At the HSEsol level, AuCs17Pr18S36 in Amm2, no. 38 (remark: 4f levels left out) shows a calculated E_gap of 2.96 eV.

At the HSE06 level, ordered BaTe0.5S0.5 in R-3m, no. 166 shows a calculated E_gap of 2.33 eV.

According to r2SCAN+rVV10, BiI3Sr3 in Pm-3m, no. 221 has a calculated E_gap of 1.51 eV.

According to r2SCAN+U, Li2NiO2 in P-3m1 has a calculated E_gap of 3.91 eV.

At the HSE06 level, Cs2N4TaV in I-4, no. 82 shows a calculated E_gap of 2.07 eV.

At the r2SCAN+U level, As7Ba7CCu4LaO32 in Pm, no. 6 shows a calculated E_gap of 1.70 eV.

At the r2SCANh level, Ba24Mo7O48Se in P-1, no. 2 shows a calculated E_gap of 3.43 eV.

At the HSE06 level, Ra3Sn2Te6 in R-3c shows a calculated E_gap of 1.57 eV.

At the HSE06 with spin-orbit coupling level, AgTaS3 in Cmcm shows a calculated E_gap of 0.41 eV.

At the HSE06 level, Rb3Al11O18 in P-3m1 shows a calculated E_gap of 5.12 eV.

At the HSE06 level, Al3AsP2 in Cc shows a calculated E_gap of 2.16 eV.

According to HSE06, O4Tl2W in P212121, no. 19 has a calculated E_gap of 4.18 eV.

At the r2SCAN+rVV10 level, (H3O)3(NO2)(NO3)4 in P63 shows a calculated E_gap of 2.47 eV.

According to r2SCAN, AsLaRh in I41md, no. 109 has a calculated E_gap of 0.00 eV.

At the DD-r2SCANH with spin-orbit coupling level, CdF8Y2 in P21/c, no. 14 shows a calculated E_gap of 9.85 eV.

According to DD-RSH-CAM with spin-orbit coupling, LiMg7N8Sr3Y in P3m1, no. 156 has a calculated E_gap of 3.51 eV.

At the HSE06 level, Mg23O24Sr in Fmmm, no. 69 shows a calculated E_gap of 6.18 eV.

According to r2SCAN, F6SnTi in R-3, no. 148 has a calculated E_gap of 2.74 eV.

According to r2SCAN+D4, CLu2Y in P-3m1, no. 164 has a calculated E_gap of 0.00 eV.

According to r2SCAN+rVV10, Ba3C2N4 in P-3m1, no. 164 has a calculated E_gap of 0.00 eV.

At the PBEsol level, GaMg4P6Rh6 in Im-3m, no. 229 shows a calculated E_gap of 0.00 eV.

According to HSE06, CoRb2Se2 in Ibam, no. 72 has a calculated E_gap of 3.32 eV.

According to r2SCAN+rVV10, Au3CsGa3Zr2 in P-6m2, no. 187 has a calculated E_gap of 0.00 eV.

At the HSE06 level, Ga2Li3O6Tl in Pmc21, no. 26 shows a calculated E_gap of 2.31 eV.